Calculated properties

Task: estimate the PBEsol ΔSCF on r²SCAN+rVV10 geometries result for a C atom (in C2H5; bonded to 3 H and C) of reacted ZnEt2 (split into C2H5Zn (on Ir) and C2H5 (on Ir)) on clean Ir(111) (coverage 0.98 per nm²) (remark: its lab check passed, but had no case like this; other products may be lower).
Answer: C 1s binding energy (referenced to the Fermi level, calibrated to one measured line) 283.46 eV

Task: estimate the scalar-relativistic LDA result for a neutral N atom interacting with a neutral Tl atom in vacuum (lowest electronic state found, head-on collision, by centre-of-mass energy) (remark: not checked against measurements).
Answer: r_min at 300 eV 0.690 Å, r_min at 1000 eV 0.4822 Å and r_min at 3000 eV 0.3225 Å

Task: estimate the CCSD(T)//ωB97X-D3(BJ) result for gaseous OsF (name: osmium monofluoride) (remark: not checked against measurements; includes a large, rough spin-orbit shift).
Answer: ionization energy without geometry relaxation 8.91 eV, adiabatic ionization energy 8.90 eV, VEA 1.53 eV and adiabatic electron affinity 1.79 eV

Task: estimate the PBEsol ΔSCF on r²SCAN+rVV10 geometries result for a C atom (bonded to 2 H and C, and to Hf of the surface; one of 2 alike) of intact adsorbed C2H4 on bare m-HfO2(-111) surface (coverage 0.76 per nm²) (remark: not checked against measurements).
Answer: C 1s binding energy minus that of C bonded to 2 H and C in gaseous C2H4 -0.83 eV

Q: What does HSE06 give for a Co dopant on a Zr site (CoZr) in monoclinic ZrO2 [No. 14] (remark: less sure for a partly filled d or f shell; the host's gap may be too narrow; this method missed its lab check)?
A: The (+2/−1) transition level above the valence band is 0.96 eV, the (+2/−1) transition level below the conduction band is 4.31 eV, the (−1/−2) double acceptor level above the valence band is 2.08 eV and the (−1/−2) double acceptor level below the conduction band is 3.19 eV.

Task: estimate the binary-encounter-Bethe (BEB) theory on Hartree-Fock orbitals with an ωB97M-V threshold result for gaseous MoH(CO)5 (name: pentacarbonylhydridomolybdenum) (remark: not checked against measurements; its ionization threshold is unsure; Hartree-Fock's electronic state may differ from DFT's).
Answer: maximum of the total ionization cross section σ_ion(E) for electron collisions 17.6 Å² and electron energy at the ionization cross section maximum 91 eV

Task: estimate the optB88-vdW//r²SCAN+rVV10 result for the reaction MoF6 → MoF5* + F* on Ru(0001), with a quarter layer of O in hcp hollows (2×2) (1.01 nm² cell) (remark: not checked against measurements; a structure isn't fully relaxed).
Answer: reaction energy from the separated reactants to the adsorbed products, with the surface annealed -1.64 eV

Q: What does scalar-relativistic CCSD(T) give for a neutral Be atom interacting with a neutral Os atom in vacuum (lowest electronic state found, head-on collision, by centre-of-mass energy) (remark: not checked against measurements)?
A: The r_min at 300 eV is 0.581 Å, the r_min at 1000 eV is 0.3891 Å and the r_min at 3000 eV is 0.2492 Å.

Task: estimate the harmonic transition-state theory on RPBE//rev-vdW-DF2 result for the reaction CH3NCH2* + O* → CH3NCH* + OH* on Mo(111).
Answer: log10(k_f/s⁻¹) at 200 °C, per site at unit coverages 5.1, log10(k_f/s⁻¹) at 300 °C, per site at unit coverages 6.5, log10(k_f/s⁻¹) at 400 °C, per site at unit coverages 7.5 and log10 of the reverse rate constant in s⁻¹ at 300 °C, per site at unit coverages 9.0

Q: What does r²SCAN+rVV10 give for PO(OMe)3 adsorbed on bare Cu(111) (coverage 1.14 per nm², intact)?
A: The E_def,surf is 0.05 eV, the molecular deformation energy on adsorption is 0.14 eV, the interaction energy between the deformed adsorbate and the deformed surface is -1.24 eV and the nonlocal dispersion component of E_ads is -0.55 eV.

Task: estimate the r2SCAN result for a self-supporting film (orientation (001), thickness 0.78 nm) of MoSi2 [No. 139] (6 atomic layers, both faces Si-terminated and cut 1.29 Å above the next Mo layer, with 9.7 H atoms/nm² adsorbed in an ordered layer on the top face, 300 K, current along [010]) (remark: not checked against measurements).
Answer: width-normalized ballistic conductance 5.84 G₀/nm, Sharvin conductance per unit cross section G_Sh/A 0.579 ×10¹⁵ S/m², ballistic conductance per area normalized to the bulk value 5.35 and bulk-normalized conductivity (CRTA, same τ as bulk) 3.29

Task: estimate the PBE0-D3(BJ)//ωB97X-D3(BJ) result for the gas-phase dissociation Cu(acac)(CNMe) → Cu(acac) + CNMe (CNMe: methyl isocyanide, acac: acetylacetonato) (remark: not checked against measurements).
Answer: bond dissociation energy at 0 K 1.86 eV

Q: What does r2SCAN give for an O atom (bonded to 1 Ga and 3 Zn; 3.63 Å from the defect) at interstitial H (charge +1; as a hydroxyl; nearest metals Zn at 2.5 Å, Zn at 2.5 Å, Zn at 2.6 Å, Zn at 2.7 Å and Ga at 3.2 Å) in a-InGaZnO (In:Ga:Zn = 1:1:4) (remark: such values missed their lab check; a learned potential made the glass)?
A: The ¹⁷O C_Q is 1.96 MHz and the asymmetry η_Q of the quadrupole coupling tensor is 0.55.

Q: What does ωB97X-D3(BJ) give for gaseous BeBr2⁺ (doublet, cation of: beryllium dibromide)?
A: The Hirshfeld atomic charge of Be is 0.44 e, the least positive Hirshfeld charge at a single Br center is 0.07 e, the Hirshfeld charge of the most positive bromine atom is 0.49 e, the net Hirshfeld spin population at the Be site is 0.00, the lowest integrated spin density on a single Br atom (Hirshfeld partitioning) is 0.14 and the highest Hirshfeld atomic spin density on any Br atom is 0.86.

Task: estimate the HSE06 ΔSCF on r²SCAN+rVV10 geometries result for an O atom (in Cl2HMoOS; bonded to Mo) of the adsorbed product of the step O-MoOCl3* + H2S → O-MoOCl2(SH)* + HCl (earlier: MoOCl4 binds at O-H and loses Cl as HCl) on α-cristobalite SiO2(101) surface with 4.9 single silanol groups per nm² (coverage 0.61 per nm²) (remark: not checked against measurements; the product may have lower forms).
Answer: O 1s XPS chemical shift referenced to the O atom bonded to Mo in the free MoOCl4 molecule -1.17 eV

Task: estimate the CCSD(T)//ωB97X-D3(BJ) result for the gas-phase dissociative electron attachment e⁻ + MoCl2(OMe) → MoCl(OMe) + Cl⁻ (remark: not checked against measurements).
Answer: thermochemical threshold E_th(0 K) 0.67 eV

Q: What does ωB97M-V//r²SCAN+rVV10 give for the reaction H* + H* → H2(g) (recombinative desorption) at neighbouring atoms of two dimers in one row (Si-H and Si-H) on Si(001)-(2×1)-H surface, one Sn atom located just below the surface reaction site (2.36 nm² cell) (remark: r2SCAN+rVV10 missed its lab check on barriers)?
A: The energy barrier is 2.74 eV, the reverse activation energy from the adsorbed products is 0.06 eV and the overall reaction barrier, maximum energy rise from any state to a subsequent state, including product desorption is 2.74 eV.

Task: estimate the r²SCAN with half a core hole result for the O atom (of those within 4 Å) whose 1s level changes most at an O vacancy (charge 0) in amorphous InGaZnO4 (cooled at 3 K/ps) (remark: such values missed their lab check; a learned potential made the glass; some sites include a lasting rearrangement of the glass).
Answer: defect-induced shift of the O K-edge XANES centroid for the same atom (mean of 16 sites) -0.16 eV, O K-edge XANES centroid shift vs. the same atom without the defect (min of 16 sites) -0.64 eV, change in centroid energy of an atom's O K-edge absorption on introducing the defect, highest of 16 sites 0.33 eV, 1σ dispersion of the change in X-ray absorption centroid position at the oxygen K edge over 16 sites 0.27 eV, ⟨ΔE_centroid⟩ (O K-edge XAS, same atom with defect minus without, mean over the 3 sites bonded to 2 Ga and 2 Zn) -0.36 eV and shift of the centroid of the O K-edge absorption (relative to the same atom without the defect, mean over the 5 sites where it's bonded to 1 In, 1 Ga and 1 Zn) -0.19 eV

Task: estimate the RPBE//rev-vdW-DF2 result for an adlayer of SiH on Ni-terminated δ-Ni2Si(100) (axes b < a < c) (1.05 nm² cell) (remark: not checked against measurements).
Answer: integral formation energy per adsorbate at 1.0 nm⁻², SiH4(g)/H2(g) references -0.64 eV, integral formation energy per adsorbate at 7.6 nm⁻², SiH4(g)/H2(g) references -0.65 eV, integral formation energy per adsorbate at 9.6 nm⁻², SiH4(g)/H2(g) references -0.55 eV and integral formation energy per adsorbate at 11.5 nm⁻², SiH4(g)/H2(g) references -0.45 eV

Q: What does scalar-relativistic LDA give for an isolated pair of neutral Mn and Ag atoms (lowest electronic state found, head-on collision, by centre-of-mass energy) (remark: not checked against measurements)?
A: The r_min at 1000 eV is 0.603 Å and the r_min at 3000 eV is 0.425 Å.

Task: estimate the LAK on r²SCAN geometries result for a Ga atom (bonded to 4 O; 2.97 Å from the defect) at interstitial H (charge -1; as H on metal; nearest metals Ga at 1.6 Å, Zn at 2.0 Å, Ga at 2.6 Å, Ga at 2.9 Å and Ga at 3.0 Å) in a-InGaZnO (In:Ga:Zn = 1:3:2) (remark: such values missed their lab check; a learned potential made the glass; usually not the lowest form at this charge).
Answer: nuclear quadrupole coupling constant C_Q of ⁷¹Ga -21.6 MHz

Task: estimate the r²SCAN+rVV10 result for the reaction N-SiH2(NEt2)* + NH2 → N-SiH(NEt2)* + NH3 (hydrogen abstraction by a radical; following N-H* + SiH2(NEt2)2 → N-SiH2(NEt2)* + HNEt2; the grafted Si is bonded to one NH of the surface) on β-phase Si3N4(0001) at coverages of 6.0 NH2 nm⁻² and 6.0 NH nm⁻² (1.50 nm² cell) (remark: not checked against measurements).
Answer: activation energy from the adsorbed state 0.02 eV, transition state energy E_TS referenced to the non-interacting reactants -0.24 eV, reverse activation energy relative to the adsorbed products 0.93 eV and effective barrier with desorption included (largest climb from any state to a later one along the reaction path) 0.33 eV

Task: estimate the HSE06 result for a Si dangling bond (backed by three Si, a centre of the Pb family) near the interface of HfO2/SiO2 on Si(110) (0.9 Å into the Si from interface 4, the lower (110) face of Si against SiO2) (remark: one site in one model; this method failed its lab check).
Answer: vertical trap level E_T − E_V(Si) for charge +1 → 0 0.41 eV, E_rel (q: +1 → 0, after the vertical transition) 0.22 eV, vertical trap level E_T − E_V(Si) for charge 0 → +1 -0.11 eV, E_rel (q: 0 → +1, after the vertical transition) 0.30 eV and offset ΔQ of the potential energy minima in the configuration coordinate diagram, +1/0 2.6 amu^½ Å

Task: estimate the ωB97M-V//ωB97X-D3(BJ) result for the gas-phase ion-pair formation e⁻ + PbH2 → PbH⁺ + H⁻ + e⁻ (remark: not checked against measurements).
Answer: thermochemical threshold E_th(0 K) 8.65 eV